BHCl₂_ads on rhodium (100) by rev-vdW-DF2 -> adsorption-induced change in zero-point energy -0.04 eV, net adsorbate charge (Bader partitioning of the electron density) -0.23 e, adsorption-induced work function change at a coverage of one adsorbate per 1.16 nm² 0.01 eV, highest adsorbate normal-mode frequency (harmonic approximation) 1733 1/cm
HCN adsorbed on Al/Cu-terminated θ-CuAl2(101) by rev-vdW-DF2 -> adsorption-induced change in zero-point energy 0.05 eV, net adsorbate charge (Bader partitioning of the electron density) -2.43 e, adsorption-induced work function change at a coverage of one adsorbate per 1.41 nm² -0.10 eV, highest adsorbate normal-mode frequency (harmonic approximation) 2960 1/cm
Al(N(CH3)2)I2 adsorbed on Al/Cu-terminated η2-CuAl(001) (axes b < c < a) by rev-vdW-DF2 -> adsorption-induced change in zero-point energy 0.03 eV, net adsorbate charge (Bader partitioning of the electron density) -0.39 e, adsorption-induced work function change at a coverage of one adsorbate per 1.23 nm² 0.22 eV, highest adsorbate normal-mode frequency (harmonic approximation) 3016 1/cm
Al(CH3CH(CH2)CH3)2(CH3) adsorbed on Al-terminated D023-ZrAl3(110) by rev-vdW-DF2 (remark: some starts fell apart, so it may be short-lived) -> adsorption-induced change in zero-point energy 0.01 eV, net adsorbate charge (Bader partitioning of the electron density) -1.02 e, adsorption-induced work function change at a coverage of one adsorbate per 2.45 nm² -0.29 eV, highest adsorbate normal-mode frequency (harmonic approximation) 3019 1/cm